According to HSE, Sc₂RuIr (space group P4/mmm, no. 123) has an average DOS within approximately ±0.2 eV of the Fermi level of 0.346 states/eV per atom and an avg. Fermi velocity vF of 8.231 10⁵ m/s.
According to RPA@r2SCAN, half-Heusler HfRhSb (space group F-43m) has a ΔHf of -1.0 eV per atom.
According to r²SCAN, Mg₂CdZnO₄ (space group P-4m2, no. 115) (external pressure of 2 GPa) has a lattice parameter along the a axis of 3.293 Å, a c-axis length of 9.337 Å, a ρ of 4.764 g/cm^3, an average nearest-neighbor distance of 1.991 Å, a shortest Mg nearest-neighbour distance of 1.961 Å and a longest Mg bond length in the first coordination shell of 1.961 Å.
At the GGA-PBEsol level, Cu3AsTe4 (space group I-42m) shows a mean atomic volume of 26 Å³ per atom.
At the HSE level, Ta4CN3 (space group P2/m) shows a mean atomic volume of 11 Å³ per atom.
According to LDA, Nb3Mo5 (space group P-4m2) has a theoretical band-gap energy of 0.0 eV.
According to GGA-PBEsol, LiCdAs (space group P6₃mc, no. 186) has a ΔHf of -0.4 eV per atom.
At the GGA-PBEsol level, TaSi5Mo2Ru4 (space group I4/mmm) shows a bulk elastic modulus of 261 GPa.